First-principles data

1. Fe2CoPt [Cmmm]: DFT (PBE) formation energy -0.1 eV/atom
2. tetragonal NbBiCa2O6 [#87]: MACE-MPA-0 (machine-learned potential) formation energy -2.5 eV/atom
3. TaVN2 [P-6]: DFT (r2SCAN) (remark: doubtful: it includes the strain energy of another functional's geometry) formation energy -1.3 eV/atom
4. trigonal TaTiS3Te [#156]: DFT (PBE) (remark: doubtful: it includes the strain energy of another functional's geometry) formation energy -1.0 eV/atom